Compound & System & Functional & Remark & Fermi level above the 4H-SiC VBM at which charge states -3 and -4 have equal formation energy [eV] \\
\hline
Si vacancy near the interface of SiO$_{2}$ on the (0001) and (000-1) faces of 4H-SiC & 6.4 Å into the 4H-SiC from interface 2, the C face, (000-1), of 4H-SiC against SiO2, at a site bonded to 4 C & DFT (r2SCAN) & one site in one model; one charge is only metastable; the same calculation in HSE06 missed its lab check & 2.82 \\